1. interstitial H in the subsurface of Si/Ti-terminated Ti5Si3(0001), the most weakly bound atom of an adsorbed layer of 10.4 H atoms/nm² (5 per cell), with the others left on the surface, most stable site 2.15 to 4.3 Å deep: RPBE on rescaled rev-vdW-DF2 geometries (remark: the same calculation in rev-vdW-DF2 missed its lab check on pure metals) energy difference ΔE with respect to H at the surface adsorption site -0.35 eV
2. subsurface interstitial H under the Si-terminated Mo3Si(110) surface, the most weakly bound atom of an adsorbed layer of 10.3 H atoms/nm² (7 per cell), with the others left on the surface, most stable site 2.15 to 4.3 Å deep: r2SCAN+rVV10 on rescaled rev-vdW-DF2 geometries (remark: the same calculation in rev-vdW-DF2 missed its lab check on pure metals) energy difference ΔE with respect to H at the surface adsorption site 1.16 eV
3. subsurface interstitial H under the Al/Ru-terminated RuAl(110) surface, the most weakly bound atom of an adsorbed layer of 10.5 H atoms/nm² (8 per cell), with the others left on the surface, most stable site up to 2.15 Å deep: BEEF-vdW on rescaled rev-vdW-DF2 geometries (remark: the same calculation in rev-vdW-DF2 missed its lab check on pure metals) energy difference ΔE with respect to H at the surface adsorption site 1.00 eV
4. interstitial hydrogen beneath the stepped Rh(211) surface, the most weakly bound atom of an adsorbed layer of 9.9 H atoms/nm² (7 per cell), with the others left on the surface, most stable site up to 2.15 Å deep: r2SCAN+rVV10 on rescaled rev-vdW-DF2 geometries (remark: the same calculation in rev-vdW-DF2 missed its lab check on pure metals; the slab may have a lower magnetic state) energy difference ΔE with respect to H at the surface adsorption site 0.62 eV
5. H absorbed interstitially below the ferromagnetic Co(0001) surface, the most weakly bound atom of an adsorbed layer of 14.7 H atoms/nm² (7 per cell), with the others left on the surface, most stable site 2.15 to 4.3 Å deep: rev-vdW-DF2 (remark: this method missed its lab check on pure metals) energy difference ΔE with respect to H at the surface adsorption site 0.54 eV
6. H absorbed interstitially below the ferromagnetic Ni(111) surface, the most weakly bound atom of an adsorbed layer of 14.7 H atoms/nm² (7 per cell), with the others left on the surface, most stable site up to 2.15 Å deep: BEEF-vdW on rescaled rev-vdW-DF2 geometries (remark: the same calculation in rev-vdW-DF2 missed its lab check on pure metals) energy difference ΔE with respect to H at the surface adsorption site 0.49 eV